DFT results

| compound | space group | functional | result |
|---|---|---|---|
| La2CuN2F2 | I4/mmm | DFT-r2SCAN | electric field gradient (EFG) Vzz at fluorine nuclei 0.90 ×10²¹ V/m²; EFG asymmetry parameter η at the F site 0.00 |
| BaSrBiAt | R3m | r²SCAN+rVV10 | electric field gradient (EFG) Vzz at astatine nuclei -9.71 ×10²¹ V/m²; EFG asymmetry parameter η at the At site 0.00 |
| Sr2Rh2Zn intermetallic | Immm | DFT-r2SCAN | electric field gradient (EFG) Vzz at strontium nuclei -6.43 ×10²¹ V/m²; EFG asymmetry parameter η at the Sr site 0.59; magnitude of CQ(Sr) 47.4 MHz; maximum strontium nuclear quadrupole resonance (NQR) frequency 7.68 MHz; electric field gradient (EFG) Vzz at rhodium nuclei -9.04 ×10²¹ V/m²; EFG asymmetry parameter η at the Rh site 0.37 |
| Cs2TiI2Cl4 | I4/mmm | r²SCAN+rVV10 | electric field gradient (EFG) Vzz at chlorine nuclei 7.17 ×10²¹ V/m²; EFG asymmetry parameter η at the Cl site 0.05; magnitude of CQ(Cl) 14.2 MHz; maximum chlorine nuclear quadrupole resonance (NQR) frequency 7.08 MHz |